Simulation summary

binary-encounter-Bethe (BEB) theory on Hartree-Fock orbitals with an ωB97M-V threshold gives gaseous P(OEt)2 (name: diethoxophosphorus) (remark: this method missed its lab check) a peak total electron-impact ionisation cross-section of 16.3 Å².
binary-encounter-Bethe (BEB) theory on G0W0 levels//ωB97X-D3(BJ) predicts that gaseous SiF2(NH2)2 (name: diaminodifluorosilane) (remark: this method missed its lab check) has a peak total electron-impact ionisation cross-section of 9.93 Å².
binary-encounter-Bethe (BEB) theory on G0W0 levels//ωB97X-D3(BJ) gives gaseous PH2(OH) (name: hydroxyphosphine) (remark: this method missed its lab check) a peak total electron-impact ionisation cross-section of 6.29 Å².
binary-encounter-Bethe (BEB) theory on G0W0 levels//ωB97X-D3(BJ) gives gaseous GeMe2Br (name: bromodimethylgermanium) (remark: this method missed its lab check) a peak total electron-impact ionisation cross-section of 14.8 Å².
binary-encounter-Bethe (BEB) theory on Hartree-Fock orbitals with an ωB97M-V threshold predicts that gaseous In(SiH3) (name: (silyl)indium) (remark: this method missed its lab check) has a peak total electron-impact ionisation cross-section of 9.62 Å².
binary-encounter-Bethe (BEB) theory on G0W0 levels//ωB97X-D3(BJ) gives gaseous CoS2 (name: cobalt disulfide) (remark: not checked against measurements; a ground state's spin is unsure) a peak total electron-impact ionisation cross-section of 11.0 Å² and an energy of the electron-impact ionisation cross-section maximum of 68 eV.
binary-encounter-Bethe (BEB) theory on Hartree-Fock orbitals with an ωB97M-V threshold gives gaseous AlMe(OAc) (name: (acetato)(methyl)aluminium) (remark: this method missed its lab check) a peak total electron-impact ionisation cross-section of 12.5 Å².
binary-encounter-Bethe (BEB) theory on Hartree-Fock orbitals with an ωB97M-V threshold gives gaseous Si(NMe2)3(OH) (name: tris(dimethylamino)(hydroxy)silane) (remark: this method missed its lab check) a peak total electron-impact ionisation cross-section of 27.2 Å².